Computed values

1. rhombohedral ZnIn2SnO6 (space group No. 146), partner: Ag(111), face: (1 0 4): a learned potential, on a structure that it relaxed and DFT didn't work of adhesion to Ag(111) from a machine-learning potential (structure relaxed with the potential, not with DFT) 1.03 J m⁻²